First-principles data

We ran PBE+D3(BJ) on CuBiSbCl (P3m1, trigonal) (remark: doubtful) and found that its directional harmonic mean hole mass ⟨1/mh*⟩⁻¹ is 0.194 mₑ.
When Ca₄CI₄ (I4/mmm, tetragonal) is calculated with r2SCAN meta-GGA, the directional harmonic mean hole mass ⟨1/mh*⟩⁻¹ is 0.475 mₑ.
When Ba₂AlVO₆ (Pmm2, orthorhombic) is calculated with r2SCAN meta-GGA, the directional harmonic mean hole mass ⟨1/mh*⟩⁻¹ is 1.448 mₑ.
We ran PBE+D3(BJ) on Ga6Al2TeSe7 (P3m1) and found that its directional harmonic mean hole mass ⟨1/mh*⟩⁻¹ is 0.275 mₑ.
We ran optB88-vdW on CaMgCd₂Cl₈ (P2/m, monoclinic) (+3.38% shear strain between [010] and [100]) (remark: doubtful) and found that its directional harmonic mean hole mass ⟨1/mh*⟩⁻¹ is 1.364 mₑ.
When ScInAlN3 (P3m1) is calculated with DFT (PBE), the directional harmonic mean hole mass ⟨1/mh*⟩⁻¹ is 0.693 mₑ, the GH is 115.1 GPa, the polycrystalline Young's modulus (Hill) is 289.0 GPa, the C11 is 376.1 GPa and the C12 is 128.1 GPa.
When MgCdZn₂O₄ (Pmm2, orthorhombic) (-1% biaxial strain in the (100) plane) is calculated with r2SCAN meta-GGA (remark: doubtful), the directional harmonic mean hole mass ⟨1/mh*⟩⁻¹ is 0.765 mₑ.
When Rb₂Au₂I₅Cl (Cm, monoclinic) (-2% biaxial strain in the (100) plane) is calculated with r2SCAN meta-GGA, the directional harmonic mean hole mass ⟨1/mh*⟩⁻¹ is 0.273 mₑ, the strain energy per atom is 3.693 meV per atom and the average in-plane stress (σxx + σyy)/2 (tensile > 0) is -0.752 GPa.
When H2SnMoO6 (R-3) is calculated with r2SCAN meta-GGA (remark: doubtful), the directional harmonic mean hole mass ⟨1/mh*⟩⁻¹ is 1.187 mₑ.
When Hf3ZrO8 (P1) (+1.5% shear strain between [010] and [001]) is calculated with r2SCAN meta-GGA (remark: doubtful), the directional harmonic mean hole mass ⟨1/mh*⟩⁻¹ is 2.537 mₑ.
We ran SCAN on Al2CS (P3m1) (-2.4% biaxial strain in the (11-20) plane) (remark: doubtful) and found that its directional harmonic mean hole mass ⟨1/mh*⟩⁻¹ is 0.548 mₑ.
We ran r2SCAN meta-GGA on CuGaW₂O₈ (C2/c, monoclinic) (+1% biaxial strain in the (100) plane) and found that its directional harmonic mean hole mass ⟨1/mh*⟩⁻¹ is 2.621 mₑ, its strain energy per atom is 1.711 meV per atom and its average in-plane stress (σxx + σyy)/2 (tensile > 0) is 2.760 GPa.
When beta-GaSe (P6₃/mmc, hexagonal) (+3.38% shear strain between [1-100] and [0001]) is calculated with PBE+D3(BJ), the directional harmonic mean hole mass ⟨1/mh*⟩⁻¹ is 0.215 mₑ, the strain energy per atom is 0.783 meV per atom and the shear component of the stress tensor is 0.295 GPa. Measurements on unstrained GaSe (hexagonal, P63/mmc) find a hole mass of 0.8 m_e (in the basal plane).
We ran r2SCAN meta-GGA on GeSiO₄ (Pmn2₁, orthorhombic) (+4.5% shear strain between [001] and [100]) and found that its directional harmonic mean hole mass ⟨1/mh*⟩⁻¹ is 1.289 mₑ, its strain energy per atom is 10.49 meV per atom and its shear component of the stress tensor is 8.732 GPa.
When Ba2HfZrO6 (Fm-3m) (at 6 GPa) is calculated with DFT (PBE) (remark: doubtful), the directional harmonic mean hole mass ⟨1/mh*⟩⁻¹ is 1.186 mₑ.
We ran DFT (PBE) on CaTlScN2 (R3m) and found that its directional harmonic mean hole mass ⟨1/mh*⟩⁻¹ is 1.917 mₑ.
We ran DFT (PBEsol) on Ba₂LaAg₅Se₆ (C2/m, monoclinic) and found that its directional harmonic mean hole mass ⟨1/mh*⟩⁻¹ is 0.464 mₑ.
When ZrSi2O6 (C222) (on the lattice of GeSi2O6) is calculated with GLLB-SC, the directional harmonic mean hole mass ⟨1/mh*⟩⁻¹ is 2.363 mₑ.
When B3 ZnO (+3% biaxial strain in the (111) plane, other dimensions held) is calculated with DFT (PBEsol), the directional harmonic mean hole mass ⟨1/mh*⟩⁻¹ is 0.314 mₑ, the strain energy per atom is 20.15 meV per atom and the average in-plane stress (σxx + σyy)/2 (tensile > 0) is 8.864 GPa. Measurements on unstrained ZnO (wurtzite, P63mc) find a hole mass of 0.59 m_e (single value).
We ran AM05 on NaSnP (P6₃mc, hexagonal) (+1% biaxial strain in the (10-10) plane) and found that its directional harmonic mean hole mass ⟨1/mh*⟩⁻¹ is 0.474 mₑ, its strain energy per atom is 0.801 meV per atom and its average in-plane stress (σxx + σyy)/2 (tensile > 0) is 0.661 GPa.
We ran DFT (PBEsol) on MgZn₂O₃ (Cmc2₁, orthorhombic) (-1% uniaxial strain along [010]) (remark: doubtful) and found that its directional harmonic mean hole mass ⟨1/mh*⟩⁻¹ is 0.797 mₑ.
We ran DFT (PBE) on Pb₄SnSeTe₄ (Imm2, orthorhombic) (+2.4% uniaxial strain along [001]) and found that its directional harmonic mean hole mass ⟨1/mh*⟩⁻¹ is 0.128 mₑ, its strain energy per atom is 1.690 meV per atom and its uniaxial stress (tension positive) is 0.644 GPa.
We ran r2SCAN meta-GGA on α-Bi₂O₃ (+3% biaxial strain in the (010) plane, other dimensions held) and found that its directional harmonic mean hole mass ⟨1/mh*⟩⁻¹ is 1.288 mₑ, its strain energy per atom is 13.49 meV per atom and its average in-plane stress (σxx + σyy)/2 (tensile > 0) is 4.341 GPa.
When Mg5Zn2O7 (C2/m) (+1.5% uniaxial strain along [010]) is calculated with r2SCAN meta-GGA, the directional harmonic mean hole mass ⟨1/mh*⟩⁻¹ is 2.086 mₑ, the strain energy per atom is 1.423 meV per atom and the uniaxial stress (tension positive) is 3.154 GPa.